| Formula | Space group | System | Theory | Remark | Result |
|---|---|---|---|---|---|
| GaCoMnTi | F-43m, no. 216 | - | PBEsol | - | lattice parameter a 5.780 Å; ρ_calc 7.963 g/cc; mean nearest-neighbour (NN) spacing 2.503 Å; minimum distance from Mn to its nearest neighbors 2.503 Å; longest Mn–X distance (X = first-shell neighbor) 2.503 Å |
| Al₄CuPtBa₂ | Amm2, no. 38 | - | HSEsol | - | density of states within about 0.2 eV of the Fermi energy 0.402 states/eV per atom |
| Li₂GeI₄ | I4/mmm, no. 139 | - | BEEF-vdW | - | average electron effective mass 0.19 m_0 |
| CuYBaS₂Te | Cmcm, no. 63 | at the lattice parameters of BaLaCuS₂Te | PBEsol | - | computed smallest valence-to-conduction band gap at the same k-point 0.667 eV |
| BiN₂F₅ | Immm, no. 71 | (100)-plane biaxial strain: -1.5% | HSE06+D3 | - | computed smallest valence-to-conduction band gap at the same k-point 4.690 eV; energy difference ΔE with respect to the unstrained lattice 1.405 meV atom⁻¹; ⟨σ∥⟩ (tension positive) -0.259 GPa |
| Na4Cd4P2BiSb | Pm | +1.12% shear strain between [100] and [010] | r²SCAN | - | energy difference ΔE with respect to the unstrained lattice 0.167 meV atom⁻¹; shear stress σs 0.209 GPa |
| CoFeSi | Pnma, no. 62 | at p = 7.5 GPa | HSE06 | - | computed Eg 0.00 eV |
| GeH₄ | C2/c, no. 15 | - | LDA | - | threshold energy for strong absorption (10 per micrometer) 3.087 eV; reflectance (589 nm) 17.38 %; n(589 nm) 2.422; extinction coefficient at 589 nm 0.126; n(193 nm) 1.632; extinction coefficient at 193 nm 1.079 |
| Bi₆Y₅La | C2/m, no. 12 | ε_[100] = -0.8%, uniaxial | r²SCAN | - | longest Y–X distance (X = first-shell neighbor) 3.190 Å; average transverse strain 0.236 % |
| CaH2 | P42/mnm | - | PBEsol+D3 | doubtful: it includes the strain energy of another functional's geometry | energy relative to the P63/mmc phase 139.5 meV atom⁻¹ |
| HgSnBi2 | Fm-3m | at 3 GPa | r²SCAN | - | computed Eg 0.00 eV |
| corundum-type In₂S₃ | - | under +1.8% shear between [11-20] and [1-100] | BEEF-vdW | - | average electron effective mass 0.08 m_0 |
| Ta4Au | Fmmm | +1.6% biaxial strain in the (001) plane, other dimensions held | r²SCAN | - | mean nearest-neighbour (NN) spacing 2.844 Å; minimum distance from Au to its nearest neighbors 2.877 Å; longest Au–X distance (X = first-shell neighbor) 3.501 Å |
| AgCo | R-3m, no. 166 | +1.6% biaxial (0001) strain at constant perpendicular cell length | SevenNet-0 (machine-learned potential) | - | energy difference ΔE with respect to the unstrained lattice 7.729 meV atom⁻¹; ⟨σ∥⟩ (tension positive) 5.078 GPa |
| Ti2ScN | R-3m | on the lattice of Ti2GaN | MACE-MPA-0 (machine-learned potential) | - | elastic stiffness coefficient c44 31.53 GPa; Poisson's ratio (Hill) 0.379; longitudinal wave velocity of the polycrystalline aggregate 7.864 km/s; polycrystalline transverse sound velocity 3.471 km/s; Debye temperature from elastic constants 494.5 K |
| NbTaN₂ | Pm, no. 6 | Pm-type order, 33% pairs of dissimilar atoms | PBEsol | - | mean atomic volume 11.2 Å³/atom |